Simulation summary

Formula	Symmetry	Functional	Remark	Energy of mixing from ZrC and VC in the Fm-3m structure [meV/atom]
VZr2C3	Immm, #71	DFT (r2SCAN)	doubtful: it includes the strain energy of another functional's geometry	146.6